Computed values

* K2Al2Sb2O7 in P-3m1: HSE E_form -2.2 eV per atom